Simulation summary

DFT-r2SCAN run on cubic ReTe3 (Im-3), (100) surface plane, slab: large finished: ΔE_ads(COOH) at the r²SCAN level = -0.98 eV, ΔE_ads(HCOO) at the r²SCAN level = -1.49 eV, E_ads(COOH) − E_ads(HCOO) (r2SCAN) = 0.51 eV
DFT-r2SCAN run on cubic MnFe3N4 (P-43m), (110) surface plane, slab: large finished: ΔE_ads(COOH) at the r²SCAN level = -2.62 eV, ΔE_ads(HCOO) at the r²SCAN level = -2.54 eV, E_ads(COOH) − E_ads(HCOO) (r2SCAN) = -0.08 eV
DFT-r2SCAN run on Sr3Ag9S8 (Pc), (100) surface finished: ΔE_ads(COOH) at the r²SCAN level = -1.06 eV, ΔE_ads(HCOO) at the r²SCAN level = 0.10 eV, E_ads(COOH) − E_ads(HCOO) (r2SCAN) = -1.160 eV
DFT-r2SCAN run on cubic Ni3In3Ga4 (Im-3m), (111) surface plane, slab: large finished: ΔE_ads(COOH) at the r²SCAN level = -1.28 eV, ΔE_ads(HCOO) at the r²SCAN level = -2.14 eV, E_ads(COOH) − E_ads(HCOO) (r2SCAN) = 0.87 eV